[r²SCAN] tetragonal silver gold antimonide (Ag2AuSb) [I4/mmm]: bulk modulus = 95 GPa
[r²SCAN] tetragonal platinum tin oxide (PtSnO4) [I41md]: bulk modulus = 229 GPa
[r2SCAN+rVV10] trigonal platinum hafnium sulfide (Pt2HfS6) [P-31m]: bulk modulus = 37 GPa
[r2SCAN+rVV10] trigonal intermetallic Ca3ThTl2Pb6 [P-3m1]: bulk modulus = 43 GPa
[r²SCAN] monoclinic sodium indium gallium germanide (Na2InGaGe4) [Cc]: bulk modulus = 51 GPa
[r²SCAN] monoclinic titanium rhenium oxide (Ti3ReO8) [P2/m]: bulk modulus = 228 GPa
[r²SCAN] hexagonal HgMg4SiB4 [P-6m2]: bulk modulus = 100 GPa
[r²SCAN] tetragonal Be2Si8C9 [P-4m2]: bulk modulus = 225 GPa
[r2SCAN+D4] orthorhombic mercury(II) metavanadate (HgV2O6) [Pbcn]: bulk modulus = 130 GPa
[r²SCAN] monoclinic Si11As4 [C2/m]: bulk modulus = 60 GPa
[r²SCAN] orthorhombic lead(II) oxide (PbO) [Ibam]: bulk modulus = 19 GPa [lab value: PbO (massicot (β-PbO), Pbcm): bulk modulus 23 GPa (298 K, isothermal)]
[r²SCAN] hexagonal intermetallic Pa3Tc2PdSn3 [P-62m]: bulk modulus = 141 GPa
[r²SCAN] orthorhombic IrReGeSi2 [Pbcn]: bulk modulus = 223 GPa
[r²SCAN] orthorhombic thallium bismuth oxide (TlBiO2) [Pbcm]: bulk modulus = 19 GPa
[r2SCAN+rVV10] monoclinic sodium pentazolate (NaN5) [C2/c]: bulk modulus = 21 GPa
[r²SCAN] Zr2Mo3Al [P63/mmc]: bulk modulus = 173 GPa
[r²SCAN] trigonal lanthanum aluminum nitride (LaAlN2) [P3121]: bulk modulus = 150 GPa
[r2SCAN+rVV10] rhombohedral ordered GeTe0.75S0.25 [R-3m]: bulk modulus = 28 GPa
[r²SCAN] CdSiO3 [C2/c]: bulk modulus = 87 GPa
[r2SCAN+rVV10] BiSiSe3 [R-3]: bulk modulus = 28 GPa
[r²SCAN] RaHg [Cmcm]: bulk modulus = 21 GPa
[PBEsol] tetragonal intermetallic AuBe2 [I4/mmm]: bulk modulus = 157 GPa
[r2SCAN+U] orthorhombic copper(I) sulfate (Cu2SO4) [Fddd]: bulk modulus = 64 GPa
[r2SCAN+U] hexagonal barium chromium molybdenum oxide (Ba3Cr2MoO9) [P63/mmc]: bulk modulus = 140 GPa
[r2SCAN+U] tetragonal chromium tungsten oxide (CrWO5) [P4/n]: bulk modulus = 44 GPa
[r²SCAN] monoclinic TaDyPbRaO6 [P21/c]: bulk modulus = 130 GPa
[r2SCAN+rVV10] Lu2AgAsTe2 [R-3m]: bulk modulus = 66 GPa
[r2SCAN+rVV10] (NO)F·4HF [Cc]: bulk modulus = 19 GPa
[r²SCAN] triclinic gallium titanium vanadium oxide (Ga11Ti2V11O48) [P1]: bulk modulus = 168 GPa
[r2SCAN+rVV10] tetragonal intermetallic Ag3Sn [I4/mmm]: bulk modulus = 95 GPa
[r²SCAN] monoclinic PrNaP2S6 [P21/c]: bulk modulus = 29 GPa
[r²SCAN] trigonal LiSiC [P-3m1]: bulk modulus = 63 GPa